First-principles data

zinc-blende GaAs, Zn<sub>Ga</sub> / HSE06 + a hydrogenic model with r²SCAN's band mass (remark: spin-orbit coupling matters here, and is left out; not checked against measurements) / trap level E<sub>t</sub> − E<sub>v</sub> (−1/0) 0.03 eV / trap depth E<sub>c</sub> − E<sub>t</sub> (−1/0) 1.33 eV; vs expt.: GaAs (zincblende, F-43m): defect level above the valence band = 0.031 eV (for Zn, acceptor, Ga site)
an extra Mg atom in porous organosilicate glass (SiCOH) with two methyl groups to three Si, mean over cells' lowest sites / r²SCAN+rVV10 on r²SCAN geometries (remark: not checked against measurements; the glass is a bond-switching model) / trap level E<sub>t</sub> − E<sub>v</sub> (0/+2) 3.29 eV
ferroelectric LiNbO<sub>3</sub> (R3c), Ni<sub>i</sub> / r²SCAN with HSE06 band edges (remark: a lower state may be missing; less sure for a partly filled d or f shell; a charge may not be stable; the host's gap is unsure) / trap level E<sub>t</sub> − E<sub>v</sub> (+1/+2) 4.11 eV / trap depth E<sub>c</sub> − E<sub>t</sub> (+1/+2) 0.92 eV / trap level E<sub>t</sub> − E<sub>v</sub> (0/+1) 4.11 eV / trap depth E<sub>c</sub> − E<sub>t</sub> (0/+1) 0.92 eV
cubic Y2O3 (Ia-3), interstitial W / r²SCAN with HSE06 band edges (remark: a lower state may be missing; spin-orbit coupling matters here, and is left out; less sure for a partly filled d or f shell; a charge may not be stable; the host's gap may be too narrow) / trap level E<sub>t</sub> − E<sub>v</sub> (+1/+2) 3.36 eV / trap depth E<sub>c</sub> − E<sub>t</sub> (+1/+2) 2.30 eV
bixbyite In2O3 (Ia-3), Si on In's site, on the 8a site with 6 O neighbours at a mean 2.18 Å / r²SCAN with HSE06 band edges + a hydrogenic model with r²SCAN's band mass (remark: the host's gap may be too narrow; this method missed its lab check) / trap level E<sub>t</sub> − E<sub>v</sub> (0/+1) 2.58 eV / trap depth E<sub>c</sub> − E<sub>t</sub> (0/+1) 0.03 eV
3C-SiC (F-43m), Mo<sub>i</sub> / r²SCAN with HSE06 band edges (remark: a lower state may be missing; less sure for a partly filled d or f shell; a charge may not be stable; an unsure finite-size correction) / trap level E<sub>t</sub> − E<sub>v</sub> (+3/+4) 0.14 eV / trap depth E<sub>c</sub> − E<sub>t</sub> (+3/+4) 2.08 eV
alpha-Al2O3 (R-3c), vacancy of O, in its lowest form at each charge / DD-r²SCAN (remark: not checked against measurements) / trap level E<sub>t</sub> − E<sub>v</sub> (+1/+2) 4.44 eV / pressure coefficient of the (+2/+1) charge transition level with respect to the valence band edge -19 meV/GPa / shift per unit pressure of the (+2/+1) trap depth measured from the conduction band edge, E<sub>C</sub> − E<sub>T</sub> 69 meV/GPa
N-site CH<sub>3</sub> substitutional in a freestanding hexagonal BN sheet / dielectric-dependent range-separated hybrid r²SCAN (remark: the same atoms are lower as another defect; one charge is never the lowest in HSE06 (negative U); such values missed their lab check) / trap level E<sub>t</sub> − E<sub>v</sub> (0/+1) 0.29 eV / charge-state transition energy E(+1/0) on the absolute vacuum scale -7.56 eV / trap level E<sub>t</sub> − E<sub>v</sub> (−1/0) 7.73 eV / charge-state transition energy E(0/-1) on the absolute vacuum scale -0.11 eV